At the r2SCANh level, Cu3LaSe3 [R-3] shows a theoretical min. direct gap of 2.09 eV and a density ρ of 6.32 g/cm^3.
According to r2SCAN+U+rVV10, V2CaO5 [Cmcm] has a density ρ of 3.23 g/cm^3 and an energy relative to competing phases of 84 meV per atom.